Calculated properties

Task: estimate the r²SCAN+rVV10 shifted to the HSE06 gap result for orthorhombic BNH3F3 (space group Pbca).
Answer: RI (long-wavelength limit) 1.39, electronic dielectric constant 1.93, real part of the complex refractive index at 589 nm 1.39, long-wavelength birefringence 0.004, birefringence at a wavelength of 589 nm 0.004 and Abbe no. 130

In the lab, CuSiF6·4H2O (P21/c) shows a density of 2.56 g/cm³.
Q: What does r²SCAN+rVV10 give for monoclinic CuSiF6·4H2O (space group P2_1/c)?
A: The energy above the ground-state hull is 0.0 meV per atom, the cohesive energy of the solid is 4.04 eV per atom and the volumetric mass density is 2.69 g/cm³.

Q: What does r²SCAN+rVV10 give for monoclinic RbCuHfTe3 (space group P2_1/m)?
A: The unsigned quadrupole coupling constant (QCC) of Cu is 10.9 MHz, the position of the highest-frequency peak in the copper NQR spectrum is 5.43 MHz, the zz component of the Hf electric-field-gradient tensor in its principal axis system is -9.50 ×10²¹ V/m², the EFG asymmetry parameter η at the Hf site is 0.06, the unsigned quadrupole coupling constant (QCC) of Hf is 774 MHz and the position of the highest-frequency peak in the hafnium NQR spectrum is 166 MHz.

Q: What does r²SCAN+rVV10 give for AuPuBr6 (space group C2/m)?
A: The [101] hole mass is 0.68 m0 and the hole effective mass along b is 2.2 m0.